Computed values

Formula, System, Method, Remark, Shortest bond from adsorbate N to surface Hf [Å], Largest Δd(C-N) on adsorption [Å]
pyridine adsorbed on amorphous HfO2 with 6.7 F per nm², "adsorbed without dissociation, 0.84/nm²", r2SCAN+rVV10, "one small patch, and a learned potential made the glass; the surface is metastable, as it has a lower form", 2.46, 0.012